Computed values

| compound | space group | functional | result |
|---|---|---|---|
| LiV6O13 | C2/m | r²SCAN+U | absorption of a small sphere in water (400 to 700 nm) 7.2 μm²/μm³; absorption of a small sphere in water (700 to 1350 nm) 5.0 μm²/μm³ |
| Li2EuGeO2S2 | C2 | r2SCAN | electron density of states mass 0.63 m_e; effective density of conduction states at 300 K 1.2e+19 per cm³; distance to the next conduction band of its spin 0.61 eV; distance to the conduction bottom of the other spin 0.21 eV; hole density of states mass 36 m_e; effective density of valence states at 300 K 5.5e+21 per cm³ |
| Rh4CuZn3 | I4/mmm | r2SCAN | states at the Fermi level 0.95 per eV per atom |
| Mg2Pd4BiSb | R-3m | r2SCAN | unscreened plasma energy of free electrons 5.37 eV; lowest plasmon 15.44 eV; sunlight absorbed by an opaque piece 43 %; daylight through a 10 nm film 25 %; width of hyperbolic range 0.00 eV; mean interband ε2 from 800 to 2500 nm 20 |
| ScTiMo2C3 | Cm | r2SCAN | volume 12.2 Å³ per atom |
| BrCl | Cmcm | r²SCAN+rVV10 shifted to the HSE06 gap | onset of direct absorption at 1 per μm 3.29 eV; calculated onset above band gap 0.34 eV; onset of direct absorption at 10 per μm 3.77 eV; direct absorption at 589 nm 0.00 per μm; efficiency of an ideal solar cell 0.5 μm thick by direct absorption 2.2 % |
| Ca3Ag2Ga4 | C2/m | r2SCAN | volume 21.7 Å³ per atom |
| YCoNiSi2 | I-4m2 | r2SCAN | electrons per atom (filled shells, Y 4d) 2.3; band centre from the Fermi level (filled shells, Y 4d) -2.87 eV; electrons per atom (filled shells, Co 3d) 7.9; band centre from the Fermi level (filled shells, Co 3d) -2.17 eV; electrons per atom (filled shells, Ni 3d) 8.9; band centre from the Fermi level (filled shells, Ni 3d) -2.53 eV |